When the reaction Si-H* + Cu(acac)2 → Si-Cu(acac)* + Hacac (ligand exchange on a hydrogen-ended surface) on Si(100)-(2×1), with one H on each dimer atom (1.18 nm² cell) is calculated with rev-vdW-DF2//r²SCAN+rVV10 (remark: not checked against measurements; its electronic state is in doubt), the reaction energy from separated reactants to separated products, best site found is 0.05 eV.
We ran optB88-vdW//rev-vdW-DF2 on cyclo[CH(O)CHCHCHCH]_ads → cyclo[CCHCH(O)CHCH]_ads + H_ads at the iridium (100) surface (remark: not checked against measurements) and found that its reaction energy at infinite separation of the adsorbed species is 0.40 eV.
We ran RPBE//rev-vdW-DF2 on the reaction CHOH* → HCO* + H* on Al/Cu-terminated θ-CuAl2(101) (remark: not checked against measurements; the surface itself rearranges) and found that its reaction energy at infinite separation of the adsorbed species is -0.31 eV.
When the reaction HI* + F* → HF* + I* on Rh(111) precovered with 11.9 F per nm² (1.01 nm² cell) is calculated with r²SCAN+rVV10//rev-vdW-DF2 (remark: not checked against measurements; an adsorbed state may be short-lived; the slab's lower magnetic state isn't used), the reaction energy at infinite separation of the adsorbed species is -2.57 eV.